DFT results

1. VPtAl2 in P4/mmm: RPA@r2SCAN formation energy -0.65 eV/atom
2. Ta2Nb2CN in P3m1: PET-OMAD-S (machine-learned potential) formation energy -0.78 eV/atom
3. Y2CoGe in Amm2: HSE06 formation energy -0.42 eV/atom
4. YScOSe2 in P4/nmm: HSE06 formation energy -2.56 eV/atom